DFT results

TlBaO3 [Pm-3m] was studied in DFT-LDA, where its Hill-averaged Poisson ratio equals 0.300, its vL (polycrystal) equals 4.823 km s⁻¹, its polycrystalline transverse sound velocity equals 2.580 km s⁻¹ and its ΘD (elastic) equals 347.0 K. LaScH2I4 [C2/m] was studied in vdW-DF-C09, where its direction-averaged hole mass mh (harmonic mean) equals 1.551 mₑ. ε-titanium monoxide (under biaxial strain of -0.75% in the (0001) plane) was studied in HSE03, where its DOS within ~0.2 eV of EF equals 0.067 states/eV per atom. Within rev-vdW-DF2, Zr2HfS5Te [P1] (under biaxial strain of -2% in the (001) plane) (remark: doubtful: the gap is so narrow that the bands may be inverted) is found to have a direction-averaged hole mass mh (harmonic mean) of 0.321 mₑ. Within r2SCAN meta-GGA, MgSbTe2Br [C2/m] (in the unit cell of MgSbTe2I) is found to have a GH of 10.70 GPa, a Young's modulus (Voigt–Reuss–Hill average) of 25.98 GPa, a Hill-averaged Poisson ratio of 0.214, a vL (polycrystal) of 2.485 km s⁻¹ and a polycrystalline transverse sound velocity of 1.499 km s⁻¹. ZrTiCo2 [Fm-3m] (-2.4% biaxial strain in the (111) plane, other dimensions held) was studied in PBEsol+DMFT, where its largest screened d-shell local moment in the paramagnetic phase equals 0.460 μB, its max. instantaneous d moment equals 1.618 μB and its mass enhancement m*/m equals 1.645. Within LDA+U, PbSrCrSnO6 [F-43m] is found to have a spin polarisation near the Fermi level of 86.15 % and a highest spin moment of any atom of 2.472 μB. ordered In0.25Al0.75Sb0.25As0.75 [P3m1] (under biaxial strain of -1% in the (0001) plane) was studied in r2SCAN meta-GGA, where its calculated minimum direct band gap equals 0.939 eV. Within DFT-LDA, SnNiPd2 [P4/nmm] is found to have a DOS within ~0.2 eV of EF of 0.425 states/eV per atom. Within r2SCAN+rVV10, Cu2CrBr6 [R3] (on the lattice of Cu2CrCl6) is found to have a DOS within ~0.2 eV of EF of 0.468 states/eV per atom, a spin polarisation near the Fermi level of -74.38 % and a highest spin moment of any atom of 2.995 μB. Within PET-OMat-S (machine-learned potential), Pt5Ag3 [Amm2] is found to have a mean atomic volume of 16.2 Å³ per atom. Within DFT (PBEsol), MgTaPt2 [Fm-3m] is found to have a mean atomic volume of 16.1 Å³ per atom.